{"compound": "RbPuO3Cl", "space_group": "P2_1/m, monoclinic", "method": "r²SCAN", "CBM effective mass [mₑ]": 13.00}
{"compound": "C14H13F2N3O2S", "space_group": "P-1", "method": "HSE", "theoretical E_gap [eV]": 2.9}
{"compound": "Mg2CuZn", "space_group": "Cmcm, orthorhombic", "method": "r²SCAN", "lightness in the CIE L*a*b* color space": 92, "colour parameter a*": 0.00, "colour coordinate b*": 0.00, "chroma C*": 0.00}
{"compound": "CsWF6", "space_group": "C2/c, monoclinic", "method": "r²SCAN+U shifted to the HSE06 gap", "n∞": 1.54, "electronic part of the relative permittivity (εel)": 2.38, "real part of the complex refractive index at 589 nm": 1.56, "static electronic birefringence": 0.018, "birefringence at a wavelength of 589 nm": 0.021, "direct absorption edge (α = 1 μm⁻¹) [eV]": 6.06}